Simulation summary

Q: What does GGA-PBEsol give for Cd3PBi (Cmme) (at 1 GPa)?
A: The unit-cell edge length a is 7.597 angstrom, the unit-cell edge length b is 10.58 angstrom, the unit cell dimension c is 6.295 angstrom, the ρ$_{calc}$ is 7.579 g/cc, the mean nearest-neighbour distance is 2.680 angstrom and the shortest center-to-vertex distance in the Bi coordination polyhedron is 2.998 angstrom.

Task: estimate the GGA-PBEsol result for ScSnSbS$_{4}$ (I$\bar{4}$m2).
Answer: ρ$_{calc}$ 4.297 g/cc, mean nearest-neighbour distance 2.608 angstrom, unit-cell edge length a 5.432 angstrom, unit cell dimension c 10.83 angstrom and mean Sc-site bond distance (CN = 6) 2.646 angstrom